DFT results

- TiN(001)/a-Ta₂O₅/TiN(001) MIM structure, model's 7 Ta atoms bonded to five O in the amorphous Ta2O5 in a stack: PBEsol on r2SCAN geometries (remark: atoms' shifts narrowly missed their lab check; one small model of the interface; the shift's zero is unsure by a few tenths of an eV) avg. initial-state Ta 4f BE shift vs. the mean BE in a-Ta₂O₅, 3–5.5 Å from the metal -0.04 eV, minimum Ta 4f initial-state CLS with respect to the average line position 3–5.5 Å from the metal in a-Ta₂O₅ -0.27 eV, maximum initial-state Ta 4f binding energy minus the mean value in the amorphous Ta₂O₅ layer 3–5.5 Å from the metal 0.15 eV